Calculated properties

formula  symmetry  experimental value  functional  result
Cs$_{2}$Y$_{2}$PuS$_{6}$  C2/m, No. 12  -  r²SCAN+rVV10  bulk modulus 37 GPa
FeSnSbO$_{6}$  P4$_{2}$nm, No. 102  -  r²SCAN+U  sizes of spin moments (with spin-orbit coupling, Fe) 4.05 μB
ScPu$_{2}$Br$_{6}$  C2/m, No. 12  -  r²SCAN+rVV10  other spins edge below the valence band top 3.63 eV; other spins edge above the conduction band bottom 0.30 eV
IrPd3Sn4  Pm  -  r²SCAN  bulk modulus 121 GPa
Sc$_{2}$IrGa$_{5}$  I4/mmm, No. 139  -  r²SCAN  states at Fermi level with spin-orbit coupling 0.43 per eV per atom
ordered Li$_{3}$Mg$_{1.5}$Zn$_{0.5}$  P2$_{1}$/m, No. 11  -  r²SCAN  volume 18.8 Å³/atom
Cu15Ga4Si  P4/mmm  -  r²SCAN  width of hyperbolic range 0.00 eV; mean interband ε2 from 800 to 2500 nm 18
ErNiGe$_{2}$  Cmcm, No. 63  -  r²SCAN  field gradient Vzz (Ni) -1.22 ×10²¹ V/m²; field gradient's asymmetry (Ni) 0.07; quadrupole coupling size (Ni) 4.77 MHz; highest NQR line (Ni) 2.39 MHz
Sc$_{2}$Rh$_{5}$Si  Pbam, No. 55  -  r²SCAN  plasma frequency 3.31 eV; rms Fermi velocity 3.51 ×10⁵ m/s; resistivity times mean free path 16.8 ×10⁻¹⁶ Ω m²; lowest plasma frequency 2.73 eV; highest plasma frequency 3.62 eV; resistivity times mean free path along best axis 13.7 ×10⁻¹⁶ Ω m²
LiV$_{3}$O$_{6}$  P1, No. 1  -  r²SCAN+U  formation energy -2.47 eV/atom
Th2Ga  I4/mcm  -  r²SCAN  states at the Fermi level 0.88 per eV per atom
Pd$_{8}$Ga$_{2}$Se  C2/m, No. 12  -  r²SCAN  bulk modulus 149 GPa
cubic ZrV$_{2}$O$_{7}$  Pa$\bar{3}$, No. 205  optical gap 2.05 eV (ceramic, 298 K, UV-vis absorption)  HSE  calculated least direct gap 4.08 eV; calculated band gap with spin-orbit coupling 4.05 eV
C$_{6}$H$_{8}$Cl$_{2}$N$_{2}$Pd  P2/c, No. 13  -  r²SCAN+rVV10  hole mass (at 3° from c) 0.42 m_e; hole mass (at 3° from the normal to the bc plane) 7.2 m_e
Sc3Pd4Cu  R-3m  -  r²SCAN  mean Bader basin volume (Sc) 10.3 Å³; mean Bader basin volume (Pd) 21.9 Å³; mean Bader basin volume (Cu) 14.3 Å³
EuCuSb  P63/mmc  -  r²SCAN  log moment slope with log volume 0.02; hydrostatic bulk modulus 52.7 GPa